Simulation summary

Within PBEsol+SOC, Cl replacing Br (5-fold site) in Na$_2$FeBr$_4$ (space group Cmmm) (25% Cl-doped) is found to have a theoretical E$_{LUMO}$ − E$_{HOMO}$ of 0.000 eV.

Within DFT-r2SCAN, Mg2Ag2In (space group P4/mbm) is found to have a theoretical energy band gap of 0.0 eV.